Al(iPr-amd)Cl2 adsorbed on Al/Ni-terminated NiAl(110), iPr-amd: N,N'-diisopropylacetamidinate; optB88-vdW//rev-vdW-DF2 (remark: the same calculation in rev-vdW-DF2 missed its lab check on binding energies); harmonic ΔG_ads at 200 °C, 10 Pa 0.28 eV; harmonic ΔG_ads at 300 °C, 10 Pa 0.61 eV; harmonic ΔG_ads at 400 °C, 10 Pa 0.93 eV
4H-SiC [#186], fluorine substituting for carbon neighboring a vacancy on the carbon sublattice, ground-state configuration in each charge state; hybrid DFT (HSE06) (remark: not checked against measurements); formation energy change ΔE_form of the defect in charge state 0 for a +1.5% hydrostatic change in cell volume -90 meV; ΔE_form (+2% biaxial strain, (001) plane, q = 0) -245 meV; ΔE_form (+1% strain, uniaxial stress ∥ [100], q = 0, most stable orientation) -138 meV
a free-standing (11-20) film of 10 cation layers cut from wurtzite (P63mc) ZnO, with 2 H2O taken up on each face per 29 Å² cell; PBEsol on r2SCAN+rVV10 geometries (remark: not checked against measurements; sensitive to the arrangement of H); abs(E_vac(top face) − E_vac(bottom face)) 0.02 eV
gas-phase reaction Cu(nacnac)(N2) → Cu(nacnac) + N2, nacnac: N,N'-dimethyl-2,4-pentanediiminato; ωB97M-V//PBE0-D3(BJ) (remark: this method missed its lab check); BDE_298 41.8 kJ/mol; reaction free energy at 298 K and 1 bar 1 kJ/mol; reaction free energy at 500 K and 1 bar -29 kJ/mol; reaction free energy at 700 K and 1 bar -58 kJ/mol